First-principles data

## hexagonal Cd<sub>2</sub>AsI (P-6m2, hexagonal), pressurized to 2 GPa
MACE-MPA-0 (machine-learned potential) results
V/N: 27.2 A^3/atom